film of TiSi$_2$ (001) (Cmcm) on CuAlSe$_2$ (101) (I$\bar{4}$2d) | r2SCAN+rVV10 | shortest distance across the interface: 2.27 Å | interfacial dipole: -0.19 eV
Ga$_{0.0625}$Al$_{0.9375}$P/GaSb$_{0.125}$P$_{0.875}$ heterojunction grown on AlP(001) | HSE06+SOC | conduction band offset (GaSb0.125P0.875 relative to Ga0.0625Al0.9375P): 0.465 eV | valence band offset (Ga0.0625Al0.9375P relative to GaSb0.125P0.875): -1.000 eV | computed E$_g$(Ga0.0625Al0.9375P): 2.246 eV | computed E$_g$(GaSb0.125P0.875): 1.711 eV
film of TiSi$_2$ (010) (Fddd) on TaGe$_2$ (0001) (P6$_2$22) | r2SCAN+rVV10 | work of separation: 3.58 J m-2 | shortest distance across the interface: 2.36 Å | contact potential difference Φ(TiSi$_2$) − Φ(TaGe$_2$): 0.09 eV
Si$_3$Ge (210) (P$\bar{4}$m2) [diamond structure (310)]/CaMg$_2$As$_2$ (10$\bar{1}$1) (P$\bar{3}$m1) interface | r2SCAN+rVV10 with HSE06 band edges | valence band offset (Si$_3$Ge relative to CaMg$_2$As$_2$): 0.53 eV | conduction band offset (Si$_3$Ge relative to CaMg$_2$As$_2$): -0.49 eV
WRh3 on AlGaN2(0001) | r2SCAN | interfacial energy σ: 1.42 J m-2
film of Ta (100) (Im$\bar{3}$m) on SrP (10$\bar{1}$0) (P$\bar{6}$2m) | r2SCAN+rVV10 (remark: this method failed a lab check: work of separation) | work of separation: 2.25 J m-2
PtW/amorphous HfO$_2$ stack | r2SCAN with HSE06 band edges (remark: a learned potential made the glass; doubtful) | Schottky barrier height for holes: 3.526 eV
ScSi/Si (001) Schottky contact, with interfacial Bi | r2SCAN | interfacial energy σ: 1.20 J m-2
TiN/4H-SiC (0001) Schottky contact | r2SCAN | interfacial energy σ: 1.04 J m-2
film of C (110) (Fd$\bar{3}$m) on Cu$_2$ZnSiTe$_4$ (110) (I$\bar{4}$2m) | r2SCAN+rVV10 | shortest distance across the interface: 1.99 Å
film of Ga$_2$AsP (100) (P$\bar{4}$m2) [zincblende (110)] on Sb$_2$S$_3$ (100) (Pnma) | r2SCAN+rVV10 | work of separation: 0.35 J m-2 | shortest distance across the interface: 2.48 Å | interfacial dipole: 0.80 eV
BiAlO$_3$ (11$\bar{2}$0) (R3c)/MoS$_2$ (0001) (P6$_3$/mmc) interface | r2SCAN+rVV10 with HSE06 band edges | valence band offset (BiAlO$_3$ relative to MoS$_2$): -1.80 eV